{"compound": "tetragonal Pd₅InP", "space_group": "P4/mmm, no. 123", "method": "vdW-DF2", "near-Fermi-level density of states (DOS, window half-width ≈ 0.2 eV) [states/eV per atom]": 0.200}
{"compound": "monoclinic W₄Si₃Ge", "space_group": "C2/m, no. 12", "system": "on the lattice of Ti4Si3Ge", "method": "DFT-r2SCAN", "remark": "doubtful: a control may not isolate what it is meant to, or may not be quite as described", "near-Fermi-level density of states (DOS, window half-width ≈ 0.2 eV) [states/eV per atom]": 0.669}